Simulation summary

cubic KN2P (space group Fd-3m)
functional: PET-OMat-S (machine-learned potential)
lowest q = 0 optical phonon frequency ν_opt (minus sign if imaginary): -189.4 1/cm

cubic ScPdCdZn intermetallic (space group F-43m)
functional: DFT-PBEsol
lowest q = 0 optical phonon frequency ν_opt (minus sign if imaginary): 89.09 1/cm

Ta2NbGa2 (space group P4/mbm), on the lattice of Ta2NbSi2
functional: DFT-r2SCAN
lowest q = 0 optical phonon frequency ν_opt (minus sign if imaginary): 91.55 1/cm

orthorhombic magnesium lead tin selenide MgPb2Sn2Se5 (space group Imm2)
functional: DFT-r2SCAN
lowest q = 0 optical phonon frequency ν_opt (minus sign if imaginary): -69.21 1/cm

monoclinic AsLa4PSb2 (space group P2/m), uniaxial strain ε = +0.5% along [001]
functional: DFT-r2SCAN
lowest q = 0 optical phonon frequency ν_opt (minus sign if imaginary): 69.82 1/cm

tetragonal VNi6Bi intermetallic (space group P4/mmm), (001) in-plane biaxial strain of -3%
functional: DFT-HSE06
lowest q = 0 optical phonon frequency ν_opt (minus sign if imaginary): -50.93 1/cm

Ca2CdH6 (space group Fm-3m)
functional: DFT-PBEsol
lowest q = 0 optical phonon frequency ν_opt (minus sign if imaginary): -482.3 1/cm

TiTaCu2 (space group P-6m2)
functional: PET-OMAD-S (machine-learned potential)
lowest q = 0 optical phonon frequency ν_opt (minus sign if imaginary): 63.93 1/cm

cubic Mn3Ir intermetallic (space group Pm-3n)
functional: DFT-HSE06
remark: not the ground state
lowest q = 0 optical phonon frequency ν_opt (minus sign if imaginary): 58.53 1/cm

tetragonal AgBr2Cl4Fr2Sb (space group I4/mmm)
functional: DFT-PBEsol
lowest q = 0 optical phonon frequency ν_opt (minus sign if imaginary): 20.49 1/cm
mean high-frequency relative permittivity: 5.310
static refractive index n(0) averaged over directions: 2.304
n_e − n_o: 0.208

hexagonal potassium yttrium oxide KYO2 (space group P6_3/mmc)
functional: DFT (LDA)
lowest q = 0 optical phonon frequency ν_opt (minus sign if imaginary): 56.85 1/cm
mean high-frequency relative permittivity: 3.663
static refractive index n(0) averaged over directions: 1.914
n_e − n_o: -0.144

cubic tin carbide Sn3C5 (space group P-43m)
functional: DFT (LDA)
lowest q = 0 optical phonon frequency ν_opt (minus sign if imaginary): 159.0 1/cm